At the DFT-PBEsol level, rhombohedral LuInS$_2$ in R3m shows a bulk modulus B of 48 GPa.
At the DFT-PBEsol level, WIrO4 in Cmmm shows a bulk modulus B of 292 GPa.
According to DFT-PBEsol, Nb2VZn in P4/mmm has a bulk modulus B of 172 GPa.
At the DFT-HSE06 level, cubic lithium tetraselenophosphate in P-43m shows a bulk modulus B of 10 GPa.
At the rVV10 level, rhombohedral NbSn$_2$S$_6$ in R-3 shows a bulk modulus B of 37 GPa.
At the DFT-PBEsol level, tetragonal Mg$_2$WAu$_3$ in P4/mmm shows a bulk modulus B of 134 GPa.
At the PET-OMat-S (machine-learned potential) level, tetragonal Ba$_2$TaS$_2$Se$_2$ in I4/mmm shows a bulk modulus B of 58 GPa.
At the PET-OMAD-S (machine-learned potential) level, rhombohedral Al$_4$BNP$_4$ in R3m shows a bulk modulus B of 103 GPa.
According to DFT-PBEsol, Hf2Mn3Fe in R-3m has a bulk modulus B of 208 GPa.
At the DFT-PBEsol level, Sr2Cu3Ge in R-3m shows a bulk modulus B of 62 GPa.
According to DFT-PBEsol, Cs2KRbAgAuP2 in P1 has a bulk modulus B of 22 GPa.
According to DFT-PBEsol, orthorhombic Hg$_3$BeSe$_2$Te$_2$ in Pmm2 has a bulk modulus B of 49 GPa.
According to DFT-PBEsol, rhombohedral Ta$_2$Mn$_3$Be in R-3m has a bulk modulus B of 255 GPa.
At the DFT-r2SCAN level, triclinic In$_2$AlGaTe$_4$ in P1 shows a bulk modulus B of 19 GPa.
At the DFT-PBEsol level, tetragonal TaRu$_3$Al$_2$ in P4/mmm shows a bulk modulus B of 237 GPa.
According to PET-OMAD-S (machine-learned potential), rhombohedral Ir$_3$S$_8$ in R-3 has a bulk modulus B of 108 GPa.
At the DFT-PBEsol level, trigonal Ti$_3$W$_3$Al$_2$C$_4$ in P3m1 shows a bulk modulus B of 226 GPa.
According to PET-MAD-S 1.6 (machine-learned potential), orthorhombic MgZr$_2$O$_5$ in Cmcm has a bulk modulus B of 151 GPa.
At the PET-OMat-S (machine-learned potential) level, SnGeTe4 in P-42c shows a bulk modulus B of 15 GPa.
According to DFT-PBEsol, cubic YPt$_4$In in F-43m has a bulk modulus B of 185 GPa.
According to B3LYP, monoclinic Ca$_2$SnGeTe$_4$ in P2/m has a bulk modulus B of 38 GPa.
At the DFT-PBEsol level, tetragonal YRhSi in P4/nmm shows a bulk modulus B of 118 GPa.
At the DFT-PBEsol level, trigonal SrMgO$_2$ in P3$_1$21 shows a bulk modulus B of 92 GPa.
According to DFT-PBEsol, rhombohedral SnGe$_5$C$_2$ in R3m has a bulk modulus B of 79 GPa.
According to N12, ZnGeN2 in I-42d has a bulk modulus B of 181 GPa.
At the DFT-PBEsol level, orthorhombic TaMo$_2$Mn in Immm shows a bulk modulus B of 263 GPa.
According to DFT-PBEsol, Li4OBrI in I4mm has a bulk modulus B of 29 GPa.
At the DFT-PBEsol level, orthorhombic Au$_3$Cu$_5$ in Cmmm shows a bulk modulus B of 171 GPa.
At the PET-MAD-S 1.6+D3(BJ) (machine-learned potential) level, monoclinic ScClIBr in C2 shows a bulk modulus B of 12 GPa.
At the DFT-HSE06 level, orthorhombic CsRb$_2$LiF$_4$ in Imm2 shows a bulk modulus B of 26 GPa.
At the MACE-MPA-0+D3(BJ) (machine-learned potential) level, trigonal V$_4$IBr$_7$ in P3m1 (remark: not the ground state) shows a bulk modulus B of 16 GPa.
According to DFT-PBEsol, tetragonal MgBePb$_2$As$_4$ in I-4 has a bulk modulus B of 52 GPa.